Calculated properties

zinc-blende beryllium monosulfide (F-43m), uniaxially strained by +2% along [110], zero transverse strain by PET-OMat-S+D3(BJ) (machine-learned potential) -> energy relative to the unstrained cell 3.398 meV/atom, uniaxial stress, positive in tension 3.852 GPa
rock-salt calcia, -2% biaxial strain parallel to (110) by DFT (LDA) -> energy relative to the unstrained cell 9.086 meV/atom, mean in-plane stress, positive in tension -5.688 GPa
hcp titanium, +1.5% (10-10) biaxial strain, out-of-plane dimension fixed by GFN1-xTB (tight binding) -> energy relative to the unstrained cell 11.52 meV/atom, mean in-plane stress, positive in tension 4.776 GPa
wurtzite aluminium nitride, -0.8% biaxial strain parallel to (11-20) by DFT-r2SCAN -> energy relative to the unstrained cell 1.919 meV/atom, mean in-plane stress, positive in tension -3.450 GPa